First-principles data

PtNiC6N6 in Fm-3m by hybrid DFT (HSE06) => theoretical maximum bandgap in the neighbourhood of the Fermi energy 5.613 eV, theoretical energy gap between occupied and unoccupied states 5.613 eV, largest atomic spin magnetic moment 1.723 μ_B
NbW2SnS8 in P3m1, Cr_W (site 2 of 2), on 1 of 6 sublattice sites by r²SCAN+rVV10 => cell parameter a 3.316 Å, unit-cell parameter c 24.61 Å, average distance from the impurity site to the 6 nearest atoms 2.390 Å, ΔV/V (per-atom volumes) 0.186 %
NiCu2In in P4/mmm, Sn_In, on 1 of 8 sublattice sites by hybrid DFT (HSE06) => density of states within about 0.4 eV of the Fermi energy 0.345 states/eV per atom
SrGeF6 in R-3, neutral F interstitial, 32-atom cell, from the pure elements by SevenNet-0 (machine-learned potential) => ΔEf -0.12 eV
FrNaH2 in P4/nmm by DFT-PBEsol => wavenumber of the lowest-lying optical phonon at the Brillouin zone centre (negative if imaginary) 30.50 1/cm
Mg2Zn3Al2 (010) surface in C2/m, 10.2-Å-thick slab by r²SCAN+D4 => density of states within about 0.2 eV of the Fermi energy 0.415 states/eV per atom
In3Ga2Al3As8 in Cm, Zn substituting for Ga (site 1 of 2), 1 in 6 by OFR2 (remark: doubtful: it includes the strain energy of another functional's geometry) => substitution energy 0.72 eV
MgAu8Al2 in C2/m, (110) surface, 7.7 Å film by DFT-PBEsol => vacuum work function 4.97 eV
CuCo2Ge2 in P2/c, Al_Ge (9-fold site), on 1 of 12 sublattice sites by DFT (r2SCAN) => cell parameter a 3.816 Å, unit-cell edge length b 6.641 Å, unit-cell parameter c 4.960 Å, average distance from the impurity site to the 9 nearest atoms 2.520 Å, ΔV/V (per-atom volumes) -0.118 %
MgAg3Ga3 (0001) surface in R-3, 10.4-Å-thick slab by DFT-PBEsol => vacuum work function 4.42 eV
Nb3MoRu in C2/c by DFT-PBEsol => density of states within about 0.4 eV of the Fermi energy 0.535 states/eV per atom
TiTaW2Co12 in Amm2, neutral Va_Co (site 2 of 6), 32 atoms per supercell, pure elements as reference by DFT (r2SCAN) (remark: doubtful: the cells may be in different spin or electronic states, so their differences needn't come from the stated change) => ΔEf 1.93 eV
ZnAl2Se4 (101) surface in I-42m, 9.7-Å-thick slab by hybrid DFT (HSE06) => ionization potential (IP) 6.67 eV
Pt2Zn4AlSi in P-6m2, (11-20) surface, 10.4 Å film by hybrid DFT (HSE06) => density of states within about 0.2 eV of the Fermi energy 0.198 states/eV per atom
ScAl2Si in P4/mmm by DFT (LDA) => density of states within about 0.4 eV of the Fermi energy 0.401 states/eV per atom
Na3Pb2Cl8 in P-1 by PBEsol+D3 => density of states within about 0.4 eV of the Fermi energy 0.322 states/eV per atom
CaIrO3-type NaZnF3, neutral Va_Na, supercell of 30 atoms by DFT (r2SCAN) (remark: doubtful) => net spin magnetization integrated over the cell 0.996 μ_B
Ti2MoS6, freestanding sheet by SCAN => theoretical band gap 0.00 eV
antiferrodistortive SrTiO3 by mBEEF => E_form -3.44 eV per atom; vs measured: SrTiO3 (Pm-3m): formation enthalpy -1680.7 kJ/mol (298 K)
Cd3Zn2S2Se3 in R3m, (11-20) surface, 8.2 Å film by Stillinger-Weber (force field) => surface energy γ 0.86 J m-2
WTi2O6 (10-10) surface in P-31m, 17.2-Å-thick slab by DFT (LDA) => density of states within about 0.2 eV of the Fermi energy 0.723 states/eV per atom, spin polarisation of the electronic states near the Fermi level 2.41 %, largest atomic spin magnetic moment 0.333 μ_B
PbSnSSe in P21/m, (010) surface, 6.3 Å film by DFT (r2SCAN) => surface energy γ 0.38 J m-2
Ca2RhAl3 in R-3m by BEEF-vdW => density of states within about 0.4 eV of the Fermi energy 0.515 states/eV per atom
Cd2Hg4S5Te in P3 by PET-OMat-S (machine-learned potential) => volume 28.2 Å³/atom